Computed values

Compound; Symmetry; System; Method; Remark; Energy of formation [eV]
Al16Ru7Ti6; No. 225; neutral Ru vacancy (V_Ru) (site 1 of 2), 29-atom supercell, elemental reference states; r2SCAN meta-GGA; -; 1.71
BiInCa2N; No. 123; neutral N vacancy (V_N), 30-atom supercell, elemental reference states; DFT (PBEsol); -; 0.19
VTi2Hf2N5; No. 166; neutral N vacancy (Vac_N) (next to 3 Ti and 3 V), 40-atom supercell, elemental reference states; PET-OMAD-S (machine-learned potential); -; 1.97
Zn3NaKO4; No. 8; neutral O vacancy (V_O) (next to 3 Zn), 27-atom supercell, elemental reference states; HSE06 hybrid DFT; doubtful: it includes the strain energy of another functional's geometry; 3.87
Ru5Ta; No. 15; neutral Ta vacancy (V_Ta), supercell of 36 atoms, under ruthenium-rich conditions; DFT (PBEsol); -; 3.26
Sc3PTe; No. 2; neutral Sc vacancy (V_Sc) (site 3 of 3), 30-atom supercell, elemental reference states; MACE-MPA-0 (machine-learned potential); -; 1.23
NiAg8In5; Pm; neutral In vacancy (site 5 of 5), 28-atom cell, from the pure elements; DFT (PBEsol); -; 0.85
NbCuAl2; P4/mmm; neutral N interstitial, 32-atom cell, from the pure elements; PET-OMAD-S (machine-learned potential); -; -0.38